DFT results

formula	system	method	remark	result
bare anatase TiO2(101)	Si atom (in C3H9Si; bonded to 3 C, and to O of the surface) of the adsorbed product of the step SiMe3(NMe2) → SiMe3* + NMe2*, coverage 0.86 per nm²	PBEsol ΔSCF on r²SCAN+rVV10 geometries	not checked against measurements; the product may have lower forms	Si 2p3/2 core-level shift relative to Si bonded to N and 3 C in gas-phase SiMe3(NMe2) 0.37 eV
pristine Rh(111)	Si atom (in Cl2Si; bonded to 2 Cl, and to 3 Rh of the surface; one of 2 alike) of reacted Si2Cl6 (split into 2 × Cl2Si (on Rh) and 2 × Cl (on Rh)), surface concentration Γ = 1.01 nm⁻²	RPBE ΔSCF on r²SCAN+rVV10 geometries	not checked against measurements; other products may be lower	work-function-corrected Si 2p3/2 BE shift (adsorbate-free surface Φ added) relative to Si bonded to 3 Cl and Si in gas-phase Si2Cl6 -3.47 eV
clean monoclinic HfO2(-111) surface	Si atom (in C3H9Si; bonded to 3 C, and to O of the surface) of the adsorbed product of the step SiMe3Cl → SiMe3* + Cl*, surface concentration Γ = 0.76 nm⁻²	HSE06 ΔSCF on r²SCAN+rVV10 geometries	not checked against measurements; the product may have lower forms	ΔEB(Si 2p3/2) relative to Si bound to one Cl and 3 C in gaseous (CH3)3SiCl -1.13 eV
pristine RuAl(110)	Si atom (bonded to 2 H, and to 2 Ru and 2 Al of the surface) of intact adsorbed SiH3, surface concentration Γ = 1.00 nm⁻²	RPBE ΔSCF on r²SCAN+rVV10 geometries	not checked against measurements; partly dissociated, with a bond stretched by over 18%; at best metastable, as a reacted form is lower	Si 2p3/2 BE shift from Si with 4 bonded H neighbors in SiH4 vapor (WF of the adsorbate-free surface added) -3.03 eV
amorphous SiO2 bearing 4.1 OH groups per square nanometer	Si atom (in Cl3Si2; bonded to 3 Cl and Si) of the adsorbed product of the step O-H* + (O)2Si(SiCl3)Cl* → (O)3Si(SiCl3)* + HCl (earlier: Si2Cl6 binds at O-H and loses Cl as HCl, then the grafted group loses Cl as HCl to another O-H; SiCl3 = trichlorosilyl), surface concentration Γ = 0.69 nm⁻²	PBEsol ΔSCF on r²SCAN+rVV10 geometries	not checked against measurements; one small patch, and a learned potential made the glass; the surface is metastable, as it has a lower form; the product may have lower forms	Si 2p3/2 core-level shift (CLS) from the line of Si with bonds to 3 Cl and to Si in gas-phase Si2Cl6 -0.65 eV
bare (100)-oriented silicon surface with asymmetric dimers in a primitive (2×2) pattern	Si atom (bonded to 2 H and 2 I) of intact adsorbed SiH2I2, surface concentration Γ = 0.85 nm⁻²	HSE06 ΔSCF on r²SCAN+rVV10 geometries	not checked against measurements; at best metastable, as a reacted form is lower; less sure, as electrons probably drifted into a level that the hole pulls down	Si 2p3/2 core-level shift (CLS) referenced to Si with 2 H and 2 I neighbors in the free SiH2I2 molecule -1.04 eV
Ru(0001), with a quarter layer of O in hcp hollows (2×2)	Si atom (bonded to 3 H and Cl) of intact adsorbed SiH3Cl, coverage 0.99 per nm²	RPBE ΔSCF on r²SCAN+rVV10 geometries	not checked against measurements; at best metastable, as a reacted form is lower	Si 2p3/2 core-level shift (CLS) referenced to Si coordinated by 3 H and Cl in gas-phase SiH3Cl, aligned to the vacuum level by adding the adsorbate-free surface's work function -1.64 eV
bare NiSi (010) substrate (Pnma axes, b < a, c)	Si atom (in C3H9Si; bonded to 3 C, and to Si of the surface) of reacted SiMe3Cl (split into C3H9Si (on Si) and Cl (on Si)), surface concentration Γ = 0.89 nm⁻²	r²SCAN ΔSCF on r²SCAN+rVV10 geometries	not checked against measurements; the thin slab distorts; the surface is metastable, as it has a lower form; other products may be lower	ΔBE(Si 2p3/2) vs. Si bonded to 3 C and Cl in Me3SiCl(g) after adding Φ of the adsorbate-free surface -2.77 eV; initial-state part of the Si 2p3/2 shift (relative to Si bonded to 3 C and Cl in gaseous SiMe3Cl, after adding the adsorbate-free surface's work function) -0.35 eV; final-state (screening) part of the Si 2p3/2 shift (relative to Si bonded to 3 C and Cl in gaseous SiMe3Cl, after adding the adsorbate-free surface's work function) -2.42 eV
NH2- and NH-covered beta-phase Si3N4(0001) (6.0 and 6.0 per nm², respectively)	Si atom (bonded to 2 H, and to N of the surface) of intact adsorbed SiH2, surface concentration Γ = 0.67 nm⁻²	HSE06 ΔSCF on r²SCAN+rVV10 geometries	not checked against measurements	shift in Si 2p3/2 core ionisation energy relative to silicon attached to 2 H in SiH2 gas -5.05 eV
α-Al2O3 (0001) (hydroxylated, bridging OH: 15.3 nm⁻²)	Si atom (bonded to 2 H, and to O of the surface) of intact adsorbed SiH2, surface concentration Γ = 0.73 nm⁻²	PBEsol ΔSCF on r²SCAN+rVV10 geometries	not checked against measurements	shift in Si 2p3/2 core ionisation energy relative to silicon attached to 2 H in SiH2 gas -4.20 eV
pristine W(110)	Si atom (bonded to H and 3 Cl) of intact adsorbed SiHCl3, surface concentration Γ = 0.88 nm⁻²	RPBE ΔSCF on r²SCAN+rVV10 geometries	not checked against measurements; at best metastable, as a reacted form is lower	ΔEB(Si 2p3/2) with Φ of the adsorbate-free surface added, referenced to the Si site bonded to H and 3 Cl in gaseous SiHCl3 -1.85 eV
uncovered (111) face of CoSi2 with a terminal silicon–cobalt–silicon trilayer	Si atom (in SiH3; bonded to 3 H, and to Co of the surface) of reacted SiH4 (split into SiH3 (on Co) and H (on Co and Si)), surface concentration Γ = 0.91 nm⁻²	PBEsol ΔSCF on r²SCAN+rVV10 geometries	not checked against measurements; other products may be lower	Si 2p3/2 BE shift from Si with 4 bonded H neighbors in SiH4 vapor (WF of the adsorbate-free surface added) -2.65 eV
OH- and H-passivated Ge(100)-2×1 (one of each per dimer, OH lining one side of the row and H the other)	Si atom (in C3H9Si; bonded to 3 C, and to O of the surface) of reacted SiMe3Cl (split into C3H9Si (on O) and Cl (with no bond to the surface)), surface concentration Γ = 0.78 nm⁻²	r²SCAN ΔSCF on r²SCAN+rVV10 geometries	not checked against measurements; other products may be lower	ΔEB(Si 2p3/2) relative to Si bound to one Cl and 3 C in gaseous (CH3)3SiCl -1.03 eV; initial-state part of the Si 2p3/2 shift (relative to Si bonded to 3 C and Cl in gaseous SiMe3Cl) 0.25 eV; final-state (screening) part of the Si 2p3/2 shift (relative to Si bonded to 3 C and Cl in gaseous SiMe3Cl) -1.28 eV
pristine Mo(110)	Si atom (in ClSi; bonded to Cl, and to 4 Mo of the surface) of reacted SiCl4 (split into ClSi (on Mo) and 3 × Cl (on Mo)), surface concentration Γ = 0.89 nm⁻²	RPBE ΔSCF on r²SCAN+rVV10 geometries	not checked against measurements; other products may be lower	Si 2p3/2 BE shift from Si with 4 bonded Cl neighbors in SiCl4 vapor (WF of the adsorbate-free surface added) -6.28 eV
amorphous InGaZnO4 bearing 6.9 OH groups per square nanometer	Si atom (in C6H15O3Si; bonded to 3 O, and to O of the surface) of the adsorbed product of the step O-H* + Si(OEt)4 → O-Si(OEt)3* + EtOH, surface concentration Γ = 0.86 nm⁻²	HSE06 ΔSCF on r²SCAN+rVV10 geometries	not checked against measurements; one small patch, and a learned potential made the glass; the surface is metastable, as it has a lower form; the product may have lower forms	core-level Si 2p3/2 binding-energy shift (relative to Si bonded to 4 O in gaseous Si(OEt)4) -0.65 eV
pristine Ir(111)	Si atom (in C6H14NSi; bonded to N, and to 3 Ir of the surface) of reacted SiH3(NiPr2) (split into C6H14NSi (on Ir) and 3 × H (on Ir)), surface concentration Γ = 0.98 nm⁻²	PBEsol ΔSCF on r²SCAN+rVV10 geometries	not checked against measurements; other products may be lower	Si 2p3/2 core-level shift (CLS) referenced to Si coordinated by 3 H and N in gas-phase SiH3(NiPr2), aligned to the vacuum level by adding the adsorbate-free surface's work function -0.90 eV
bare Cu(111)	Si atom (bonded to 3 C and Cl) of intact adsorbed SiMe3Cl, coverage 1.14 per nm²	r²SCAN ΔSCF on r²SCAN+rVV10 geometries	not checked against measurements; the hole is probably overscreened in this small cell	ΔBE(Si 2p3/2) vs. Si bonded to 3 C and Cl in Me3SiCl(g) after adding Φ of the adsorbate-free surface -0.58 eV; final-state (screening) part of the Si 2p3/2 shift (relative to Si bonded to 3 C and Cl in gaseous SiMe3Cl, after adding the adsorbate-free surface's work function) -1.67 eV
OH-terminated β-Ga2O3(010) with 5.8 terminal and 5.8 bridging hydroxyls per nm²	Si atom (in C3H9Si; bonded to 3 C, and to O of the surface) of the adsorbed product of the step O-H* + SiMe3(NMe2) → O-SiMe3* + HNMe2, surface concentration Γ = 0.73 nm⁻²	PBEsol ΔSCF on r²SCAN+rVV10 geometries	not checked against measurements; the product may have lower forms	Si 2p3/2 core-level shift relative to Si bonded to N and 3 C in gas-phase SiMe3(NMe2) -0.49 eV
AlN(0001), with three F for every four top Al atoms	Si atom (in Cl3Si; bonded to 3 Cl, and to F of the surface) of reacted SiCl4 (split into Cl3Si (on F) and Cl (on Al)), coverage 1.00 per nm²	PBEsol ΔSCF on r²SCAN+rVV10 geometries	not checked against measurements; the slab has an unscreened polarization field; other products may be lower	shift in Si 2p3/2 core ionisation energy relative to silicon attached to 4 Cl in SiCl4 gas 0.69 eV
pristine Pt(111)	Si atom (in C3H9Si; bonded to 3 C, and to Pt of the surface) of reacted SiMe3Cl (split into C3H9Si (on Pt) and Cl (on Pt)), surface concentration Γ = 0.94 nm⁻²	r²SCAN ΔSCF on r²SCAN+rVV10 geometries	not checked against measurements; other products may be lower	ΔBE(Si 2p3/2) vs. Si bonded to 3 C and Cl in Me3SiCl(g) after adding Φ of the adsorbate-free surface -2.10 eV; initial-state part of the Si 2p3/2 shift (relative to Si bonded to 3 C and Cl in gaseous SiMe3Cl, after adding the adsorbate-free surface's work function) 0.34 eV; final-state (screening) part of the Si 2p3/2 shift (relative to Si bonded to 3 C and Cl in gaseous SiMe3Cl, after adding the adsorbate-free surface's work function) -2.44 eV
pristine NiAl(110)	Si atom (bonded to 2 Ni and Al of the surface) of reacted SiI4 (split into Si (on Al and Ni) and 4 × I (on Al and Ni)), surface concentration Γ = 1.08 nm⁻²	PBEsol ΔSCF on r²SCAN+rVV10 geometries	not checked against measurements; other products may be lower	Si 2p3/2 BE shift from Si with 4 bonded I neighbors in SiI4 vapor (WF of the adsorbate-free surface added) -4.98 eV
pristine TiN(100)	Si atom (bonded to 3 H and Si, and to N of the surface) of intact adsorbed Si2H6, surface concentration Γ = 0.86 nm⁻²	RPBE ΔSCF on r²SCAN+rVV10 geometries	not checked against measurements	work-function-corrected Si 2p3/2 BE shift (adsorbate-free surface Φ added) relative to Si bonded to 3 H and Si in gas-phase Si2H6 -2.62 eV